With r2SCAN+D4, we obtain for monoclinic Sb4O4SeS (Pm) (remark: doubtful: the cell and its end members may not have kept one structure) a ΔH_mix relative to Sb2O2S (P21/m) and Sb2O2Se (P21/m) of 0.739 meV atom⁻¹.